Calculated properties

When Pb$_{2}$Si$_{3}$C$_{5}$ (C2) is calculated with MACE-MPA-0 (machine-learned potential), the formation energy per atom is 0.48 eV/atom.
When GaSc$_{4}$N$_{5}$ (R$\bar{3}$m) is calculated with r²SCAN, the formation energy per atom is -1.80 eV/atom.